First-principles data

[DFT (r2SCAN)] TlCdSb [Pnma, No. 62], (010) surface, 9.9 Å film: electron affinity = 3.64 eV